Formula; Case; Method; Minimum Se–In interatomic distance in charge state 0 [angstrom]; Δr(Se) from the lattice site, q = 0 [angstrom]
bixbyite In₂O₃; selenium substitutional on oxygen (Se(O)); DD-RSH-CAM; 2.41; 0.29